Simulation summary

DFT (r2SCAN) run on ruthenium atom in place of scandium at the Σ5 [001](210) symmetric tilt grain boundary in L12 Al3Sc, one solute atom per 1.12 nm² (remark: not checked against measurements) finished: change in ideal work of separation per segregant atom, Rice-Wang thermodynamic model, segregant at its most favourable site on either fracture surface (negative if embrittling) = -0.51 eV, change in work of separation per unit area (solute at its most stable site on either fracture surface) = -0.07 J/m^2, surface segregation energy from a substitutional site in bulk Al3Sc, solute at its most stable site on either fracture surface (negative if bound) = -1.24 eV
PBEsol + Landauer transport run on bcc Mo(110) / 44.3 O atoms per nm² / bcc W(110) junction, listed from the bottom up, strained by up to 0.3%, close-packed rows parallel (remark: the same calculation in r2SCAN missed its lab check on sharp joins of pure metals; an idealized interface; its magnetic state is unsure; a lower structure may exist) finished: resistance-area product = 6.70 fΩ m², average electron reflection coefficient, incident from the bottom Mo = 89.1 %, mean electron reflection probability for incidence from the upper W = 85.3 %, Landauer–Büttiker conductance per unit area = 0.1301 ×10¹⁵ S/m²